DFT results

| compound | symmetry | system | theory | remark | ²⁷Al isotropic hyperfine coupling constant [MHz] | ²⁷Al anisotropic hyperfine constant b (A∥ = a + 2b) [MHz] |
|---|---|---|---|---|---|---|
| wurtzite AlN | P63mc, No. 186 | substitutional sulfur on the nitrogen site, charge 0, spin 1/2, about Cs symmetry, nucleus: Al with 3 N at 1.88 to 1.89 Å and 1 S at 2.31 Å, with the most spin | DD-PBE0 on HSE06 geometries | the isotropic part lacks core polarization | 225 | 28.5 |